Calculated properties

crystal; space group; theory; result
Ca2Zn4GaAl3; P-4m2; r2SCAN; "size of the Ga NMR quadrupolar coupling C_Q 10.8 MHz; highest Ga NQR frequency 5.42 MHz"
Li₂CrVS₄; C2/m; r2SCAN; "average spin moment per Cr atom including induced moments 3 μ_B; average spin moment per V atom including induced moments 2 μ_B"
K2TlCd2F7; I4/mmm; r2SCAN; "minimum cadmium–fluorine bond distance d_min 2.18 Å; minimum potassium–fluorine bond distance d_min 2.53 Å; minimum thallium–fluorine bond distance d_min 3.11 Å"
Pd2S3; Cmcm; r²SCAN+rVV10; "average volume of palladium atoms by Bader partitioning 17.1 Å^3; average volume of sulfur atoms by Bader partitioning 21.9 Å^3"
TlCeW2O8; C2/c; r²SCAN+U; cell volume per atom 14.2 A^3/atom
Tl4HgU3O12; Im-3m; r2SCAN; enthalpy of formation -2.29 eV/atom
Ba₂AgSn; Fm3̄m; r2SCAN; "real dielectric function ε_1(633 nm) 4.9; ε_2 at 633 nm 13"
CuIrAsO₆; P3̄1c; HSE06; theoretical minimum direct band gap 0.72 eV